Computed values

1. CClP [I4mm], at 1.5 GPa: MS0 average electron effective mass 0.92 m_e
2. ordered Zn₀.₅Cd₀.₅S₀.₂₅Se₀.₂₅Te₀.₅ [Amm2, orthorhombic], -2.4% biaxial strain in the (001) plane, other dimensions held: HSE06@PBE calculated band gap 1.4 eV
3. Tl₂GeBr₃Cl₂I [Cm, monoclinic]: PET-OMat-S (machine-learned potential) bulk elastic modulus 9 GPa
4. C₄H₅IN₂O [P1̄, triclinic], at 4 GPa: HSE06+D3(BJ) (remark: doubtful) average electron effective mass 1.78 m_e
5. GeP2O6F2 [P-3]: SevenNet-0+D3(BJ) (machine-learned potential) Voigt–Reuss–Hill shear modulus 22.93 GPa, E_Hill 49.87 GPa, elastic stiffness coefficient c11 106.9 GPa, elastic stiffness coefficient c12 0.78 GPa, elastic stiffness coefficient c13 8.03 GPa, elastic stiffness coefficient c33 11.79 GPa
6. thallium(III) oxychloride [Pmmn, orthorhombic]: HSE06+D3(BJ) volume 20 Å^3/atom
7. Mg3Hg2Se5 [I-4m2], +1.5% biaxial strain in the (001) plane: DD-r2SCANH calculated lowest direct band-gap energy E_dir 1.621 eV
8. HgGe₂O₅ [P1̄, triclinic]: MACE-MPA-0 (machine-learned potential) (remark: doubtful) volume 12 Å^3/atom
9. Sr₂ZrPbO₆ [Pmma, orthorhombic]: PBEsol formation energy from the elements -2.6 eV atom⁻¹
10. Si₂CGe [Cm, monoclinic], +1.5% biaxial strain in the (001) plane: r²SCAN lattice parameter a 13.15 Å, b lattice parameter 3.505 Å, unit-cell parameter c 8.389 Å, density 3.777 g/cm³, average nearest-neighbor distance ⟨dNN⟩ 2.074 Å, smallest first-neighbour distance of silicon 1.872 Å
11. Ge₃Si₄C₃ [Cm, monoclinic], at 4 GPa: PBEsol+D3(BJ) calculated band gap 0.0 eV
12. MnRu₅Si₄ [P4/mmm, tetragonal]: r2SCAN+SOC (remark: not the ground state) DOS within ~0.2 eV of EF 0.330 states/eV per atom, max. atomic spin moment ms 3.730 Bohr magnetons, maximum absolute site-resolved orbital moment m_orb 0.012 Bohr magnetons